V3Ag2SbS6 (No. 38); r2SCAN meta-GGA; Bader volume averaged over Ag sites: 20.6 Å3; Bader volume averaged over V sites: 8.9 Å3; Bader volume averaged over Sb sites: 27.3 Å3; Bader volume averaged over S sites: 19.6 Å3